At the r2SCAN level, orthorhombic Ru3Rh13 (Amm2) shows a ΔEf of 0.0 eV per atom.